Simulation summary

According to PBE, matlockite-type PbFI has an electron effective mass of 0.43 m₀.
According to r2SCAN, B1 BaS has an electron effective mass of 0.44 m₀.
At the LDA level, an ultrathin sheet of SnS (remark: doubtful) shows an electron effective mass of 0.15 m₀.
At the LDA level, RbNaPb2F6 [P4/mmm, #123] shows an electron effective mass of 0.45 m₀.
According to PBEsol, Y2TaNbO8 [C2, #5] (remark: doubtful) has an electron effective mass of 2.60 m₀.
At the r2SCAN level, ScInN2 [Pmn21, #31] (uniaxial strain ∥ [001]: +2.4%) shows an electron effective mass of 0.34 m₀.
At the PBE level, CuAu-ordered Ga2PAs shows an electron effective mass of 0.05 m₀.
According to r2SCAN, Sc2InGaO6 [R3, #146] (+1.5% (0001) biaxial strain, out-of-plane dimension fixed) has an electron effective mass of 0.42 m₀.
At the PBEsol level, Y4AlN5 [R-3m, #166] (remark: doubtful: the gap is so narrow that the bands may be inverted) shows an electron effective mass of 0.20 m₀.
According to PBEsol, YGaAlN3 [Cm, #8] has an electron effective mass of 0.63 m₀.
According to r2SCAN+rVV10, Ga4TeSe3 [P3m1, #156] has an electron effective mass of 0.12 m₀.
At the optB86b-vdW level, Li2TaNbS6 [R3, #146] shows an electron effective mass of 0.55 m₀.
According to PBEsol, a sheet of ZrSSe (+2% biaxial strain in its plane) has an electron effective mass of 0.47 m₀.
According to LDA, SnAsBr [P3m1] (remark: doubtful: the gap is so narrow that the bands may be inverted) has an electron effective mass of 0.35 m₀.
At the rSCAN level, Pt4S4SeTe3 [R3m] shows an electron effective mass of 0.37 m₀.
At the r2SCAN level, AlInPAs [R3m, #160] (+1.6% equibiaxial strain in (11-20)) shows an electron effective mass of 0.10 m₀.
At the LDA+U level, Bi2FeInO6 [R3, #146] shows an electron effective mass of 2.20 m₀.
According to PBE, ScYO3 [R3c, #161] (remark: doubtful) has an electron effective mass of 2.12 m₀.
At the PBEsol level, Pb2HfTiO6 [P4mm, #99] (remark: doubtful) shows an electron effective mass of 0.96 m₀.
At the r2SCAN+D3(BJ) level, CdAlS2Cl [P2/m, #10] (at a pressure of 3 GPa) shows an electron effective mass of 0.31 m₀.
According to PBE, CsLiMoS4 [F-43m, #216] has an electron effective mass of 2.98 m₀.
According to PBE, ZnSiO3 [R32] (+1.2% uniaxial strain along [0001]) has an electron effective mass of 0.30 m₀.
At the r2SCAN+D3(BJ)-ATM level, Sc2AlGaN4 [Cm] shows an electron effective mass of 0.43 m₀.
According to rSCAN, In5GaN6 [R3, #146] has an electron effective mass of 0.04 m₀.
According to r2SCAN, KLaHfTiO6 [F-43m, #216] (at a pressure of 6 GPa) (remark: doubtful) has an electron effective mass of 0.64 m₀.
At the PBE level, PbCdSe2 [R3m, #160] shows an electron effective mass of 0.23 m₀.
At the PBEsol level, BaPbZr2O6 [P4/mmm, #123] (uniaxial strain ∥ [110]: -1.5%) shows an electron effective mass of 0.47 m₀.
At the PBE level, Y2SSe2 [P-6m2, #187] (remark: doubtful) shows an electron effective mass of 0.84 m₀.
At the GLLB-SC level, an ultrathin sheet of ZrSnS4 (uniaxial strain ε_yy = +2%, y in-plane and ⊥ shortest lattice vector) shows an electron effective mass of 0.36 m₀.
According to LDA, Sr2OCl2 [Cmmm] has an electron effective mass of 0.59 m₀.
At the PBE level, LuAlO3 [C2/m, #12] (at a pressure of 2 GPa) (remark: doubtful) shows an electron effective mass of 0.40 m₀.
According to RPBE, LiLaW2S8 [I-4, #82] has an electron effective mass of 1.00 m₀.